A sheet of CaMgP2Se6 (No. 146) (1 layer) was studied in HSE06+D3, where its calculated energy band gap equals 3.18 eV.